| formula | system | functional | remark | hafnium-177 hyperfine interaction tensor eigenvalue closest to zero [MHz] | intermediate-magnitude principal value of the ¹⁷⁷Hf hyperfine tensor [MHz] | largest-magnitude principal value of the ¹⁷⁷Hf hyperfine tensor [MHz] |
|---|---|---|---|---|---|---|
| m-hafnium(IV) oxide | Li_i–Mg_Hf, charge 0, spin 1/2, about C1 symmetry, nucleus: Hf with 7 O at 2.08 to 2.25 Å, 2.25 Å from the atom with the most spin | HSE06 hybrid DFT | this charge is never the stable one; the isotropic part lacks core polarization | -13.2 | -14.1 | -15.7 |